First-principles data

## (1 0 0)-oriented orthorhombic AgAlS₂ surface [Pna2₁, no. 33], t_film = 13.2 Å
LDA results
electron affinity χ: 4.48 eV

## Pt3Ir2Al [Cmmm]
HSE06 results
average DOS within approximately ±0.4 eV of the Fermi level: 0.730 states/eV per atom